cassiterite (SnO2), Al_Sn–Al_Sn complex, charge 0, spin 1, about C1 symmetry, nucleus: Sn with 6 O at 2.05 to 2.21 Å, 2.21 Å from the atom with the most spin; DD-PBE0 on HSE06 geometries (remark: the isotropic part lacks core polarization); isotropic ¹¹⁹Sn hyperfine coupling a 77.4 MHz; axial ¹¹⁹Sn hyperfine coupling b (A∥ = a + 2b) 3.82 MHz